## LaPS$_{4}$ (space group I4$_{1}$/acd, #142), magnesium-on-lanthanum substitution (MgLa), site 8a at 0 0.25 0.38
r2SCAN+rVV10 with HSE06 band edges results
(0/-1) CTL above the VBM: 1.01 eV
(0/-1) CTL below the CBM: 2.53 eV

## GaAlO3 (space group Pna21), Mg on Ga's site, site 4a at 0.18 0.84 0.19
HSE06 results
remark: further charges may be stable
(0/-1) CTL above the VBM: 1.03 eV
(0/-1) CTL below the CBM: 4.25 eV